First-principles data

compound & space group & case & theory & remark & result \\
\hline
amorphous InGaZnO₄ with 6.9 OH/nm² & - & band of the Si-H stretch of SiH3 bonded to O (the 3rd highest in wavenumber of 3 such; one mode per cell) at the reacting site before the step O-SiH3* + H2O → O-SiH2(OH)* + H2 (earlier: SiH3(NiPr2) binds at O-H and loses NiPr2 as HNiPr2), 1.2 nm² cell & r2SCAN+rVV10 & one small patch, and a learned potential made the glass & bond length averaged over the stretching bonds 1.499 angstrom; bond-projected interatomic force constant in Cartesian coordinates 14.6 eV/Å² \\
α-Al2O3 & R-3c & Hf on Al's site next to a vacancy of O, charge -2, spin 1/2, about C1 symmetry, nucleus: Al with 6 O at 1.79 to 2.00 Å, 3.0 Å from the atom with the most spin & HSE06 hybrid DFT & - & spin density integrated over the atom's Voronoi cell 0.005 electrons; Ns↑ − Ns↓ in the atom's PAW sphere 0.003 electrons; p-orbital spin population in the atom's PAW sphere 0.001 electrons; integrated d spin density inside the atomic PAW sphere 0.001 electrons \\
InGaZnO4 (R3m) with B on 11.1% of the Zn sites (1.4×10²¹ cm⁻³) & - & crystal with Ga and Zn in separate layers, periodic array of neutral dopants, at the undoped r2SCAN lattice, site symmetry m, no spin-orbit coupling & r2SCAN meta-GGA & the same calculation in HSE06 missed its lab check; another form is close in energy, and other methods may prefer it & calculated carrier-induced bandgap shift at matched electron density (undoped host, uniform neutralising background) -0.002 eV; increase in the optical gap ΔEg,opt (undoped host, equal electron density in jellium) 1.355 eV; electron optical mass in the jellium-doped pure host at equal carrier density 0.465 m₀; unscreened Drude plasma energy with the dopants replaced by jellium at the same free-electron density 2.01 eV \\
magnesium monoxide (MgO) & - & defect pair of B at the Mg position and a H interstitial defect (B_Mg–Hᵢ), charge +1, spin 1/2, about Cs symmetry, nucleus: H with 1 O at 1.15 Å, part of the defect, 1.56 Å from the atom with the most spin & HSE06 hybrid DFT & this charge is never the stable one & A_iso(¹H) 191 MHz; ¹H dipolar hyperfine coupling T (A∥ = a_iso + 2T) 44.0 MHz; spin density integrated over the atom's Voronoi cell 0.267 electrons; Ns↑ − Ns↓ in the atom's PAW sphere 0.052 electrons; p-orbital spin population in the atom's PAW sphere 0.025 electrons \\